crystal; symmetry; theory; remark; energy of mixing from SrPbTi2O6 and CaPbTi2O6 in the P4/mmm structure [meV/atom]
ordered Sr0.5Ca0.5PbTi2O6; I4/mmm; PBEsol+U; doubtful: it includes the strain energy of another functional's geometry; 0.791